DFT results

[PBEsol on HSE06 geometries] α-quartz SiO2, Ir at an interstitial site (Ir_i), charge +1, spin 1, about C2 symmetry, nucleus: Ir with 2 O at 2.08 Å, part of the defect and with the most spin (remark: transition-metal guests' couplings missed their lab check; the orbital term is left out, and may be large; the isotropic part lacks core polarization): axial ¹⁹³Ir hyperfine coupling b (A∥ = a + 2b) = 4.13 MHz